Calculated properties

Q: What does SevenNet-l3i5 (machine-learned potential) give for RuHfSr2O6 (C2/m, #12)?
A: The mean atomic volume is 13.2 Å^3/atom.

Q: What does DFT-PBEsol give for cubic perovskite ZrBaO3 (-1% biaxial strain in the (110) plane) (remark: doubtful)?
A: The static εr is 55.7.
Experimentally, unstrained ZrBaO3 (perovskite, Pm-3m) has a static permittivity of 43 (298 K).

Task: estimate the HSEsol result for GaInO3 (Cm, #8) (-2% uniaxial strain along [010]).
Answer: computed band-gap energy 2.75 eV
In experiments on unstrained GaInO3 (β-Ga2O3 type, C2/m), the band gap is 3.3 eV (approximate).

Task: estimate the HSE06@PBE result for ordered Ge0.5Si0.5O2 (I4_1md, #109) (on the lattice of SnSiO4).
Answer: computed band-gap energy 2.53 eV